Calculated properties

## AlBiK₂Te₄ (I4̄2m, #121)
r2SCAN+rVV10 shifted to the HSE06 gap results
ordinary-ray index of refraction at a wavelength of 589 nm: 3.24
n_c(589 nm): 3.81

## C₁₄H₂₄Cu₂O₁₈ (P1̄, #2)
r2SCAN+rVV10 results
N_V (300 K): 8.2e+20 per cm³
energy offset ΔE to the next same-spin valence band: 0.15 eV
energy separation between the spin-up and spin-down valence-band maxima: 0.05 eV